First-principles data

Compound & System & Theory & Remark & ¹⁷O QCC (C_Q) [MHz] \\
\hline
amorphous InGaZnO₄ with a low mass density of 5.53 g cm⁻³ & O atom (bonded to 2 In, 1 Ga and 1 Zn; 3.07 Å from the defect) at interstitial H (charge -1; as a hydroxyl; nearest metals Zn at 2.4 Å, In at 2.5 Å, In at 2.5 Å, In at 2.6 Å and Ga at 2.9 Å) & HSE06 on r2SCAN geometries & such values missed their lab check; a learned potential made the glass; it may ionize in a larger cell; metals trap two of the electrons, and in HSE06 such forms are almost never as stable as charge +1 & -3.94 \\